Computed values

We ran PBEsol on rutile TiO2 with 2 In_Ti and 1 V_O per 16-f.u. cell (lowest arrangement found, stress-free, space group P1, the ideal rutile cell's axes a ≤ b) (remark: not checked against measurements; the rutile cell can't hold a distortion that may lower it) and found that its unit-cell dimension a is 4.635 Å, its b-axis length is 4.649 Å, its c is 3.001 Å, its V per formula unit is 32.31 Å³ and its largest departure of a unit-cell angle from 90° is 2.0 deg.
When HfS2 (P-3m1) with As replacing 1.04% of the S atoms, i.e. 3.1×10²⁰ As atoms per cm³ (bulk layered crystal, periodic array of neutral dopants, at the undoped r2SCAN+rVV10 lattice, no spin-orbit coupling) is calculated with LAK on r2SCAN+rVV10 geometries (remark: not checked against measurements; the valence band edge is ill-defined), the doping-induced energy shift of the lowest VBM sublevel, minority spin is -0.076 eV, the spectral weight of the lowest minority-spin level formed by the splitting of the top of the valence band is 57 %, the shift of the second-lowest minority-spin VBM-derived level upon doping is 0.050 eV, the spectral weight of the next-to-lowest minority-spin level formed by the splitting of the top of the valence band is 27 %, the third-lowest split VBM level, shift on doping, minority spin is 0.941 eV and the spectral weight of the third-lowest split valence-band-edge level in the minority-spin channel is 9 %.
We ran r2SCAN on AlN (wurtzite), Y content 8.33% of cation sites ((0001) film at -1% biaxial strain, one quasi-random Al44Y4N48 cell, uniform polarization reversal through the layered hexagonal structure) (remark: not checked against measurements) and found that its ΔE_sw (switching barrier) is 486.8 meV per formula unit and its relative energy of the reversed state (initial state = 0, dopants not redistributed) is 0.6 meV per formula unit.
We ran DD-r2SCAN on mercury replacing germanium in rutile GeO2 (P42/mnm) (net spin 2 μB at charge 0 and 1 μB at charge -1) (remark: such values missed their lab check) and found that its vertical emission energy for radiative capture of an electron by the defect in charge state 0 is 1.89 eV, its vertical optical ionization energy, electron to the conduction band, initial charge state -1 is 3.65 eV, its vertical photoluminescence energy for hole capture at charge -1 is 1.35 eV and its Franck-Condon photoionization energy for hole release from charge 0 is 3.11 eV.
We ran RPBE on r2SCAN+rVV10 geometries on a short-circuited CoSi2(001)/Hf0.5Zr0.5O2(001)/CoSi2(001) capacitor with a ferroelectric Pca2_1 film and Si-terminated electrodes (10 cation planes thick, ordered alloy, fluorite-type CoSi2 strained to fit the film, abrupt single-domain model, polarization counted from cubic fluorite) (remark: not checked against measurements; the electrode is strained by up to 5.1%) and found that its E_z in the film (+z along the out-of-plane polarization) is 0.1 MV/cm.
We ran optB86b-vdW on r2SCAN geometries on interstitial platinum in tantalum nitride TaN (P-62m) (remark: not checked against measurements; may not be converged with the cell's size; it pushes an atom of N off its site) and found that its Pt defect formation energy (reference: elemental bulk Pt) is 7.49 eV.
When a Ga atom (bonded to 4 O; 3.34 Å from the defect) at an O vacancy (charge 0; the missing O was bonded to 3 Ga; nearest metals Ga at 1.4 Å, Ga at 2.2 Å, Ga at 2.8 Å, Zn at 3.3 Å and Ga at 3.3 Å) in amorphous gallium-zinc oxide (2:1 Ga:Zn) is calculated with r2SCAN (remark: not checked against measurements; a learned potential made the glass; with the core hole its sign may differ), the initial-state Ga 1s core-level shift (CLS) from the mean Ga binding energy in the defect-free film is 0.31 eV and the initial-state Ga 1s core-level shift (CLS) from the same atom's binding energy in the pristine structure is 0.15 eV.
When one impact of a neutral 50 eV Xe atom on bare monoclinic HfO2(-111) (incident along the normal, aimed at a point 0.1 Å from the highest Hf atom, on a line that passes 1.69 Å from O at the top and 0.10 Å from Hf 0.9 Å below the top, slab at 0 K, depths below the host's highest atom, negative above it) is calculated with r2SCAN molecular dynamics (remark: one trajectory, not a mean), the potential energy gained by the system at time 1.3 fs is -0.03 eV, the potential energy gained by the system at time 8.9 fs is -0.06 eV, the potential energy gained by the system at time 16.5 fs is 0.03 eV, the potential energy gained by the system at time 24.1 fs is 0.94 eV, the potential energy gained by the system at time 31.9 fs is 7.16 eV and the potential energy gained by the system at time 41.3 fs is 31.42 eV.
We ran r2SCAN with HSE06 band edges on lead replacing silicon in HfSiO4 (I41/amd) (remark: spin-orbit coupling matters here, and is left out; a charge may not be stable; the host's gap may be too narrow) and found that its acceptor ionization energy (0/-) is 4.20 eV, its charge-state transition level (0/-) under the CBM is 3.05 eV, its charge-state transition level (-/2-) referenced to the VBM is 4.27 eV and its charge-state transition level (-/2-) under the CBM is 2.97 eV.
When a Ga atom (bonded to 4 O; 3.90 Å from the defect) at an O vacancy holding one H (charge -1; as H on metal; the missing O was bonded to 1 In, 1 Ga and 2 Zn; nearest metals Zn at 1.6 Å, Zn at 1.8 Å, Ga at 2.2 Å, In at 2.3 Å and Zn at 2.6 Å) in amorphous In-Ga-Zn-O (In:Ga:Zn = 1:3:6) is calculated with r2SCAN (remark: not checked against measurements; a learned potential made the glass; it may ionize in a larger cell; metals trap two of the electrons, and in HSE06 such forms are almost never as stable as charge +1; without the cell's charged background, about 0.2 eV higher per unit of positive charge; with the core hole its sign may differ), the initial-state Ga 1s core-level shift (CLS) from the mean Ga binding energy in the defect-free film is -0.23 eV and the initial-state Ga 1s core-level shift (CLS) from the same atom's binding energy in the pristine structure is -0.28 eV.
When a free-standing (011) film of 8 cation layers cut from monoclinic (P21/c) Hf0.5Zr0.5O2 (Hf and Zr in alternate planes, with 3 × (O added as a peroxide) on each face per 38 Å² cell) is calculated with r2SCAN+rVV10 (remark: not checked against measurements; rough), the ΔE(S→T) is 3.2 eV.
When the etch reaction CuCl(s) + CH3SH(g) → Cu(SCH3)(g) + HCl(g) of bulk CuCl (F-43m) is calculated with RPBE//r2SCAN+rVV10 (remark: only r2SCAN+rVV10 has a lab check's verdict), the ΔE_rxn per atom removed (overall reaction) is 1.63 eV.
When the Ga PKA in gallium nitride GaN (P63mc) (wurtzite structure, bonded to 4 N, 192-atom cell at 0 K, kicked along [0.91 -0.22 -0.69 -1], 48° from pointing at a bonded neighbour, on a line that passes 0.9 Å from the N atom 4.5 Å ahead, one trajectory after a recoil of 29.7 eV) is calculated with r2SCAN molecular dynamics, the E_kin of the PKA at 652.6 fs is 0.02 eV.
We ran binary-encounter-Bethe (BEB) theory on G0W0 levels//ωB97X-D3(BJ) on gaseous SnMe2(OH)2 (name: dihydroxodimethyltin) (remark: this method missed its lab check) and found that its peak electron-impact total ionization cross section (TICS) is 14.1 Å².
We ran TASK on N_O near the interface of the SiO2-capped polar faces of GaN (1.3 Å into the amorphous SiO2 from interface 1, the Ga face, (0001), of GaN against SiO2, at a site bonded to 1 Ga + 1 Si) (remark: one site in one model; a metastable level in HSE06; the same calculation in HSE06 missed its lab check) and found that its trap energy E_T − E_V for the +1/0 transition, with respect to the GaN valence band is 0.65 eV.
When the reactant-side complex (gas-phase protolysis, Ta(CH3)3Cl2 + HCl → Ta(CH3)2Cl3 + CH4) (singlet) is calculated with r2SCAN-D4//ωB97X-D3(BJ) (remark: not checked against measurements), the relative enthalpy ΔH at 298 K (isolated reactants taken as zero) is -11.0 kJ mol⁻¹.
We ran DD-r2SCAN on nickel replacing titanium in rutile (TiO2) (net spin 1 μB at charge +1 and 0 μB at charge 0) (remark: one charge is never the lowest (negative U); the spin is unsure; the same atoms are lower as another defect; depends on the cell's size; from an extrapolated curve; such values missed their lab check) and found that its energy released on relaxing charge state +1 from the equilibrium geometry of charge state 0 to its own is 1.08 eV and its S_HR in charge state +1, from the geometry of charge state 0 is 31.
When Ga on Ti's site in amorphous TiN (mean over sites) is calculated with RPBE on r2SCAN geometries (remark: not checked against measurements; a learned potential made the glass; sites were chosen for an easy hop of the host's atom), the impurity–vacancy binding energy with a neighboring V_Ti (positive values mean attraction) is 0.18 eV, the ΔE‡ for the hop into a neighboring Ti vacancy is 0.28 eV and the ΔQ relative to Ti self-diffusion (ΔE_m − E_b, vacancy mechanism, E_b > 0 for attraction) is -1.05 eV.
When HCOOH(ads) → CHOH(ads) + O(ads) on MeCp-covered Ir(111) (1.9 MeCp/nm²) (1.61 nm² cell) is calculated with RPBE//rev-vdW-DF2 (remark: the reactant is unbound in this method, so this means little), the activation energy from the adsorbed reactant is 0.93 eV.
When an added bromine atom in amorphous Ti37Al27C36 (in one cell, at the highest saddle of the easiest endless path, with nearby atoms Ti 2.43, Al 2.45, Al 2.52, Ti 2.77 Å away, without zero-point energy) is calculated with PBEsol on rescaled r2SCAN geometries (remark: not checked against measurements; the chain of hops may not join up in DFT; for H in metallic glasses such barriers are mostly above the measured ones; a learned potential made the glass), the permeability activation energy E_Φ per atom referenced to Br2(g) is 2.82 eV.
When antipolar o-ZrO2 (Pbca) with Ce substituted at 6.25% of the cation sites (clamped to the polar phase's (001) plane at +3% biaxial strain, in its own lowest orientation, one quasi-random Zr30Ce2O64 cell) is calculated with r2SCAN (remark: not checked against measurements), the relative energy (polar Pca2_1 film = 0) is -6.2 meV per formula unit.
When an O vacancy in the interfacial region between an amorphous Al2O3 film and the SnO(001) substrate (4.9 Å into the amorphous Al2O3 from interface 2, at a site bonded to 3 Al) is calculated with r2SCAN+rVV10 (remark: one site in one model; a lower structure may be missing; the same calculation in HSE06 missed its lab check), the effective correlation energy U_eff at charge state +1 is -0.97 eV.
We ran r2SCAN-D4/SMD//B3LYP-D4 on HOAc-aided hydrolytic cleavage of Si-O in SiF3-OSi(OH)3 in water, SiF3-OSi(OH)3 being a cluster model of SiO2 (3 further explicit waters, etchant at 1 mol/L, associative path) (remark: this method missed its lab check) and found that its G(reactant complex) − G(separated reactants) at 25 °C is 4.2 kJ mol⁻¹, its Gibbs free energy of the first transition state (Si-O bond formation) relative to the separated reactants at 25 °C is 11.5 kJ mol⁻¹, its free energy of intermediate 1 (adduct) at 25 °C with respect to the separated reactants is -1.9 kJ mol⁻¹, its Gibbs energy at 25 °C of the second transition state, where the silicon–oxygen bond forms, referenced to infinitely separated reactants is 21.9 kJ mol⁻¹, its G_rel of intermediate 2 (adduct, 25 °C, reference: reactants at infinite separation) is 1.2 kJ mol⁻¹ and its Gibbs free energy change for forming the third intermediate (adduct) from the isolated reactants at 25 °C is 16.6 kJ mol⁻¹.
When interstitial bromine in Pt (Fm-3m) (most stable site, Br next to 4 Pt, Br taken from Br2 gas) is calculated with r2SCAN+rVV10 on rescaled r2SCAN geometries (remark: not checked against measurements; run without spin, though r2SCAN would give the crystal moments; the small cell strains the interstitial, raising its energy), the dissolution energy neglecting zero-point vibrations is 6.76 eV and the energy of solution corrected for zero-point vibrations using r2SCAN frequencies is 6.81 eV.